Calculated properties

## the reaction CCHCH2CCCH2CH2CHO* + O* → CCHCH2CCCH2CH2CO* + OH* on Ir(211)
r2SCAN+rVV10//rev-vdW-DF2 results
remark: not checked against measurements
ΔrE for separately adsorbed species: -0.31 eV

## Hf₀.₅Zr₀.₅O₂ (orthorhombic, (100) orientation) on SiO₂ (amorphous), Zr atom (bonded to 6 O at 2.01 to 2.29 Å; 2.2 Å from the defect's centre; 3.7 Å into the orthorhombic Hf0.5Zr0.5O2 from the interface) at an O vacancy (charge +1; spin moment 1 μB; 3.0 Å into the orthorhombic Hf0.5Zr0.5O2 from the interface) in a stack
r2SCAN ΔSCF on HSE06 geometries results
remark: atoms' shifts narrowly missed their lab check; one small model of the interface; the alloy is an ordered stand-in; the mean of any spin-split line; includes a move of the unpaired electrons, which photoemission may not show
defect-induced shift in the Zr 3d binding energy of the same atom: -0.68 eV

## hydrolytic B-O cleavage of B(OH)F-OSi(OH)₃ (a cluster representing borosilicate glass) by aqueous acid (H₃O⁺), 3 additional explicit water molecules, 1 M etchant, associative mechanism
ωB97M-V/C-PCM//B3LYP-D4 results
remark: this method missed its lab check; the change with temperature is unreliable; probably too high, as the hydronium must stay beside the bond
log10 of the Eyring rate constant per bond (s⁻¹) at 80 °C and 1 M etchant: 1.4
log10 of the Eyring rate constant per bond (s⁻¹) at 160 °C and 1 M etchant: 1.4

## the aqueous reaction SiF3(OSiH3) + H2SO4 → SiF3(OS(O)2(OH)) + SiH3(OH), undissociated molecules at 1 mol/L in pure water, no explicit solvent
LC-ωPBE-D3(BJ)/SMD//B3LYP-D4 results
remark: checked against only a few measurements
change in Gibbs energy on reaction at 25 °C: 52.9 kJ/mol